[LAK on r²SCAN geometries] amorphous InGaZnO4 of low density (5.53 g/cm³), Ga atom (bonded to 4 O; 3.89 Å from the defect) at interstitial H (charge +1; as a hydroxyl; nearest metals Zn at 2.5 Å, Ga at 2.7 Å, In at 2.8 Å, Zn at 2.9 Å and Zn at 3.0 Å) (remark: such values missed their lab check; a learned potential made the glass): nuclear quadrupole coupling constant C_Q of ⁷¹Ga = -18.4 MHz
[r²SCAN+rVV10] iPrOH adsorbed on amorphous SiO2 with 2.1 OSiMe3 and 2.1 OH per nm², 0.69 intact molecules per nm² (remark: distant slab atoms move, so it may depend on the cell's size; one small patch, and a learned potential made the glass; the surface is metastable, as it has a lower form): surface deformation energy = 0.19 eV, E_def(adsorbate) = 0.02 eV, adsorbate-surface interaction energy relative to the deformed fragments = -1.06 eV, dispersion component of the adsorption energy from the nonlocal correlation functional = -0.32 eV